DFT results

tetragonal Ru2Al3 (space group #139) by DFT-PBE → formation energy per atom -0.68 eV/atom
hexagonal Ca3Ag3AsP2 (space group #190) by DFT-PBEsol → formation energy per atom -0.81 eV/atom